PBEsol run on NbZrO4 in P-4m2 finished: formation energy = -2.99 eV per atom
PBE run on SnGe2N4 in Imma finished: formation energy = 0.21 eV per atom
PBEsol run on AgK5S3 in P-62m finished: density = 2.301 g/cm³, mean distance to the nearest neighbour = 2.854 Å, lattice constant a = 8.462 Å, lattice constant c = 4.649 Å, mean distance from the S site to its first shell of neighbours = 2.477 Å
LAK run on TaWSeTe3 in Pm finished: calculated band gap = 0.00 eV
r2SCAN run on GeC in P3m1, -3% equibiaxial strain in (0001) finished: hole mass (harmonic mean over directions) = 0.455 m_e, energy relative to the unstrained cell = 36.68 meV/atom, mean in-plane stress, positive in tension = -17.46 GPa
PBEsol run on PtCoSi2 in Pmc21, applied [100]–[010] shear of +2.25% finished: density of states within about 0.2 eV of the Fermi level = 0.231 states/eV per atom, energy relative to the unstrained cell = 2.618 meV/atom, shear stress = 2.838 GPa
r2SCAN run on RhRu in C2, -0.5% equibiaxial strain in (010) finished: longest distance from Ru to its first shell of neighbours = 2.717 Å, strain normal to the (010) plane = 0.349 %
PBE run on YCaNa3Se4 in P-43m finished: calculated smallest direct gap = 2.692 eV
PBEsol run on ZrSrO2Te in P4/mmm finished: density = 5.391 g/cm³, mean distance to the nearest neighbour = 2.453 Å, lattice constant a = 4.248 Å, lattice constant c = 5.777 Å, mean distance from the Te site to its 2 nearest neighbours = 2.889 Å
PBEsol run on Ti2CSi in Pmc21 (remark: doubtful) finished: density of states within about 0.2 eV of the Fermi level = 0.262 states/eV per atom
optB88-vdW run on BiSbSeTe2 in R3m finished: lowest optical phonon at the zone centre (negative if imaginary) = 40.70 cm⁻¹
PBEsol run on Ni2LuLaO6 in Imm2, magnetic moments reversed on every other (110) plane finished: density = 8.295 g/cm³, mean distance to the nearest neighbour = 1.988 Å
PBE run on Ni5Pt in P2/m, +2.25% axial strain along [010] at fixed cross-section finished: density of states within about 0.2 eV of the Fermi level = 1.684 states/eV per atom, spin polarisation near the Fermi level = -75.03 %, largest spin moment on one atom = 0.722 μB, energy relative to the unstrained cell = 5.489 meV/atom, uniaxial stress, positive in tension = 6.721 GPa
PBEsol run on PtBaGe in P-6m2, lattice fixed to that of BaPtSb finished: mean distance to the nearest neighbour = 2.935 Å, mean distance from the Ge site to its 3 nearest neighbours = 2.619 Å
PBEsol run on cubic Laves phase Zn2Mg finished: density of states within about 0.2 eV of the Fermi level = 0.234 states/eV per atom
PBEsol run on rhodplumsite (Pb2Rh3S2), -1% equibiaxial strain in (0001) finished: density of states within about 0.2 eV of the Fermi level = 0.501 states/eV per atom, energy relative to the unstrained cell = 2.437 meV/atom, mean in-plane stress, positive in tension = -2.190 GPa